According to PBEsol, LiHfIrSn (space group F-43m) has a ΔE_f of -0.77 eV/atom.